We ran r2SCAN on ZnHgMgS3 in P3m1, no. 156 and found that its average lattice thermal conductivity at 300 K is 2.305 W m⁻¹ K⁻¹, its basal-plane (⊥ c) lattice thermal conductivity at T = 300 K is 2.926 W m⁻¹ K⁻¹, its c-axis lattice thermal conductivity at 300 K is 1.062 W m⁻¹ K⁻¹ and its isotropic average of the lattice thermal conductivity tensor at 300 K in the absence of isotopic disorder is 2.365 W m⁻¹ K⁻¹. When ordered Mg0.5Zn0.5O in P-3m1, no. 164 (at p = 20 GPa) is calculated with PET-OMat-S+D3(BJ) (machine-learned potential), the average lattice thermal conductivity at 300 K is 13.94 W m⁻¹ K⁻¹, the basal-plane (⊥ c) lattice thermal conductivity at T = 300 K is 15.33 W m⁻¹ K⁻¹, the c-axis lattice thermal conductivity at 300 K is 11.15 W m⁻¹ K⁻¹ and the isotropic average of the lattice thermal conductivity tensor at 300 K in the absence of isotopic disorder is 14.47 W m⁻¹ K⁻¹. We ran r2SCAN on InZn2AgS4 in I-42m, no. 121 (remark: doubtful) and found that its average lattice thermal conductivity at 300 K is 3.963 W m⁻¹ K⁻¹, its basal-plane (⊥ c) lattice thermal conductivity at T = 300 K is 4.021 W m⁻¹ K⁻¹ and its isotropic average of the lattice thermal conductivity tensor at 300 K in the absence of isotopic disorder is 4.014 W m⁻¹ K⁻¹. When ordered InP0.75Sb0.25 in R3m, no. 160 is calculated with PBEsol (remark: doubtful), the average lattice thermal conductivity at 300 K is 10.60 W m⁻¹ K⁻¹, the basal-plane (⊥ c) lattice thermal conductivity at T = 300 K is 12.61 W m⁻¹ K⁻¹, the c-axis lattice thermal conductivity at 300 K is 6.571 W m⁻¹ K⁻¹ and the isotropic average of the lattice thermal conductivity tensor at 300 K in the absence of isotopic disorder is 10.64 W m⁻¹ K⁻¹. When CaO2 in Immm (at 2.5 GPa) is calculated with PET-OMat-S (machine-learned potential), the average lattice thermal conductivity at 300 K is 12.05 W m⁻¹ K⁻¹ and the isotropic average of the lattice thermal conductivity tensor at 300 K in the absence of isotopic disorder is 12.17 W m⁻¹ K⁻¹. When cobalt triantimonide (CoSb3) in Im-3, no. 204 (at p = 1 GPa) is calculated with PET-MAD-S 1.6 (machine-learned potential), the average lattice thermal conductivity at 300 K is 12.21 W m⁻¹ K⁻¹ and the isotropic average of the lattice thermal conductivity tensor at 300 K in the absence of isotopic disorder is 12.34 W m⁻¹ K⁻¹. Measurements on CoSb3 (skutterudite, Im-3) at ambient pressure find a thermal conductivity of 5 W/(m K) (300 K). We ran PET-OMAD-S (machine-learned potential) on ordered Si0.4Ge0.6 in R3m, no. 160 and found that its average lattice thermal conductivity at 300 K is 38.47 W m⁻¹ K⁻¹, its basal-plane (⊥ c) lattice thermal conductivity at T = 300 K is 44.23 W m⁻¹ K⁻¹ and its isotropic average of the lattice thermal conductivity tensor at 300 K in the absence of isotopic disorder is 43.91 W m⁻¹ K⁻¹. When AlGaO3 in R3m, no. 160 (at p = 2 GPa) is calculated with PET-MAD-S 1.6+D3(BJ) (machine-learned potential), the average lattice thermal conductivity at 300 K is 6.768 W m⁻¹ K⁻¹, the basal-plane (⊥ c) lattice thermal conductivity at T = 300 K is 5.998 W m⁻¹ K⁻¹, the c-axis lattice thermal conductivity at 300 K is 8.308 W m⁻¹ K⁻¹ and the isotropic average of the lattice thermal conductivity tensor at 300 K in the absence of isotopic disorder is 6.793 W m⁻¹ K⁻¹. When tellurium trioxide (TeO3) in R-3c, no. 167 (biaxially strained by -1% in the (0001) plane) is calculated with PET-MAD-S 1.6+D3(BJ) (machine-learned potential), the average lattice thermal conductivity at 300 K is 66.42 W m⁻¹ K⁻¹, the basal-plane (⊥ c) lattice thermal conductivity at T = 300 K is 57.29 W m⁻¹ K⁻¹, the c-axis lattice thermal conductivity at 300 K is 84.67 W m⁻¹ K⁻¹ and the isotropic average of the lattice thermal conductivity tensor at 300 K in the absence of isotopic disorder is 69.47 W m⁻¹ K⁻¹. When Ge3As4 in P-43m, no. 215 is calculated with r2SCAN (remark: doubtful), the average lattice thermal conductivity at 300 K is 13.22 W m⁻¹ K⁻¹ and the isotropic average of the lattice thermal conductivity tensor at 300 K in the absence of isotopic disorder is 13.85 W m⁻¹ K⁻¹. When zinc-blende BeSe in F-43m (+1.5% biaxial strain in the (001) plane) is calculated with PET-OMat-S (machine-learned potential), the average lattice thermal conductivity at 300 K is 96.73 W m⁻¹ K⁻¹, the basal-plane (⊥ c) lattice thermal conductivity at T = 300 K is 96.85 W m⁻¹ K⁻¹, the c-axis lattice thermal conductivity at 300 K is 96.49 W m⁻¹ K⁻¹ and the isotropic average of the lattice thermal conductivity tensor at 300 K in the absence of isotopic disorder is 224.4 W m⁻¹ K⁻¹. We ran PET-MAD-S 1.6+D3(BJ) (machine-learned potential) on full-Heusler AlFe2Ta in Fm-3m, no. 225 (at p = 16 GPa) and found that its average lattice thermal conductivity at 300 K is 54.14 W m⁻¹ K⁻¹ and its isotropic average of the lattice thermal conductivity tensor at 300 K in the absence of isotopic disorder is 55.12 W m⁻¹ K⁻¹. When SnScAgS4 in Imma, no. 74 is calculated with r2SCAN (remark: doubtful), the average lattice thermal conductivity at 300 K is 2.195 W m⁻¹ K⁻¹. We ran PET-OMAD-S (machine-learned potential) on Mg3S2Se in Immm and found that its average lattice thermal conductivity at 300 K is 6.455 W m⁻¹ K⁻¹ and its isotropic average of the lattice thermal conductivity tensor at 300 K in the absence of isotopic disorder is 6.578 W m⁻¹ K⁻¹. When ordered In0.5Al0.5N in Pmm2, no. 25 is calculated with PET-MAD-S 1.6 (machine-learned potential), the average lattice thermal conductivity at 300 K is 71.08 W m⁻¹ K⁻¹ and the isotropic average of the lattice thermal conductivity tensor at 300 K in the absence of isotopic disorder is 71.63 W m⁻¹ K⁻¹. We ran PET-OMAD-S (machine-learned potential) on γ-Si3N4 in Fd-3m and found that its average lattice thermal conductivity at 300 K is 111.9 W m⁻¹ K⁻¹ and its isotropic average of the lattice thermal conductivity tensor at 300 K in the absence of isotopic disorder is 115.7 W m⁻¹ K⁻¹. As measured, Si3N4 (phase not stated) has a thermal conductivity of 30 W/(m K) (dense ceramic).